Computed values

Crystal	Symmetry	Case	Method	Volume [Å³ per atom]
Ag$_{3}$PdSc$_{4}$	P4/mmm, no. 123	-	r²SCAN	19.4
C$_{6}$H$_{14}$S$_{5}$	C2, no. 5	P = 3 GPa	HSE06+D3	9.8